PBEsol predicts that La5Ge2Sb (space group Fmmm, orthorhombic) has a D(E) averaged from about 0.4 eV below to about 0.4 eV above EF of 1.178 states/eV per atom. HISS gives Mo2CrRuN4 (space group P-3m1) a theoretical energy band gap of 0.0 eV. r2SCAN predicts that a neutral oxygen vacancy (next to 2 Ge) in melilite-type Sr2CoGe2O7 (cell size N_atoms = 48) has a theoretical largest Eg near the Fermi energy of 1.742 eV and a theoretical E_gap (HOMO-LUMO) of 1.742 eV. LDA gives Ba2F5 (space group Ibam, orthorhombic) a D(E) averaged from about 0.4 eV below to about 0.4 eV above EF of 0.990 states/eV per atom.